{"formula": "CaPtCuGa2(100) surface", "sg": "I-4m2", "case": "6.2 Å thick film", "xc": "vdW-DF-cx", "remark": "doubtful: it includes the strain energy of another functional's geometry", "surface energy per unit area [J/m^2]": 1.29}
{"formula": "Mg2Pd2Ga3(001) surface", "sg": "C2/m", "case": "12.4 Å thick film", "xc": "DFT (PBEsol)", "surface energy per unit area [J/m^2]": 1.37}
{"formula": "Pt5Sn", "sg": "C2/m", "case": "(100) surface, 8.3 Å film", "xc": "HSE06 hybrid DFT", "remark": "doubtful: it includes the strain energy of another functional's geometry", "surface energy per unit area [J/m^2]": 1.82}
{"formula": "InAl3As2Sb2(11-20) surface", "sg": "R3m", "case": "8.5 Å thick film", "xc": "DFT-LDA", "remark": "doubtful: it includes the strain energy of another functional's geometry", "surface energy per unit area [J/m^2]": 0.69}
{"formula": "RuPt(11-20) surface", "sg": "R-3m", "case": "5.4 Å thick film", "xc": "PET-OMat-S (machine-learned potential)", "surface energy per unit area [J/m^2]": 2.33}
{"formula": "Sr2ScZrO6(010) surface", "sg": "P21/c", "case": "8.7 Å thick film", "xc": "DFT (PBEsol)", "surface energy per unit area [J/m^2]": 1.08}
{"formula": "RuCo2Al3(110) surface", "sg": "P4/mmm", "case": "6.1 Å thick film", "xc": "HSE06 hybrid DFT", "remark": "doubtful: it includes the strain energy of another functional's geometry", "surface energy per unit area [J/m^2]": 2.48}
{"formula": "Ni5Al3(100) surface", "sg": "Pbam", "case": "9.9 Å thick film", "xc": "MACE-MPA-0 (machine-learned potential)", "surface energy per unit area [J/m^2]": 2.26}
{"formula": "La2YIn3Te6(010) surface", "sg": "C2/m", "case": "20.0 Å thick film", "xc": "BEEF-vdW", "remark": "doubtful: it includes the strain energy of another functional's geometry", "surface energy per unit area [J/m^2]": 0.49}
{"formula": "Pb3SnS4", "sg": "P21/m", "case": "(010) surface, 8.3 Å film", "xc": "HSEsol", "remark": "doubtful: it includes the strain energy of another functional's geometry", "surface energy per unit area [J/m^2]": 0.22}
{"formula": "Mg3Pt7", "sg": "C2/m", "case": "(100) surface, 13.9 Å film", "xc": "HSE06 hybrid DFT", "remark": "doubtful: it includes the strain energy of another functional's geometry", "surface energy per unit area [J/m^2]": 1.52}
{"formula": "Co8Au(001) surface", "sg": "I4/mmm", "case": "5.3 Å thick film", "xc": "r2SCAN meta-GGA", "surface energy per unit area [J/m^2]": 2.21}
{"formula": "Ta2Ru3Al", "sg": "P4/mmm", "case": "(110) surface, 8.8 Å film", "xc": "DFT (PBEsol)", "surface energy per unit area [J/m^2]": 2.39}
{"formula": "hexagonal La2O3(10-11) surface", "sg": "P-3m1", "case": "8.9 Å thick film", "xc": "DFT-LDA", "remark": "doubtful: it includes the strain energy of another functional's geometry", "surface energy per unit area [J/m^2]": 1.29}
{"formula": "Cu5Sn(100) surface", "sg": "Cmmm", "case": "5.7 Å thick film", "xc": "r2SCAN meta-GGA", "surface energy per unit area [J/m^2]": 1.31}
{"formula": "ScAl5N6", "sg": "P31m", "case": "(10-10) surface, 9.6 Å film", "xc": "r²SCAN+D3(BJ)", "surface energy per unit area [J/m^2]": 2.65}
{"formula": "Sc5GeTe4(110) surface", "sg": "I4/m", "case": "12.9 Å thick film", "xc": "DFT-LDA", "remark": "doubtful: it includes the strain energy of another functional's geometry", "surface energy per unit area [J/m^2]": 0.71}
{"formula": "SrBiAs", "sg": "Cmcm", "case": "(001) surface, 8.7 Å film", "xc": "optB88-vdW", "remark": "doubtful: it includes the strain energy of another functional's geometry", "surface energy per unit area [J/m^2]": 0.41}
{"formula": "Y3NiGa3Si2(10-10) surface", "sg": "P-62m", "case": "17.6 Å thick film", "xc": "r2SCAN meta-GGA", "surface energy per unit area [J/m^2]": 1.09}
{"formula": "Co3NiCu3", "sg": "R3m", "case": "(11-20) surface, 4.9 Å film", "xc": "DFT (PBEsol)", "surface energy per unit area [J/m^2]": 2.43}
{"formula": "B1 SrS(110) surface", "case": "10.6 Å thick film", "xc": "MACE-MPA-0 (machine-learned potential)", "surface energy per unit area [J/m^2]": 0.81}
{"formula": "Y2ZnSn(010) surface", "sg": "P21/m", "case": "6.3 Å thick film", "xc": "r²SCAN+D3(BJ)-ATM", "surface energy per unit area [J/m^2]": 1.26}
{"formula": "Pt2Pd8Sn(001) surface", "sg": "C2/m", "case": "5.9 Å thick film", "xc": "MACE-MPA-0 (machine-learned potential)", "surface energy per unit area [J/m^2]": 1.76}
{"formula": "NbRu3(100) surface", "sg": "I4/mmm", "case": "7.7 Å thick film", "xc": "HSE03", "remark": "doubtful: it includes the strain energy of another functional's geometry", "surface energy per unit area [J/m^2]": 2.89}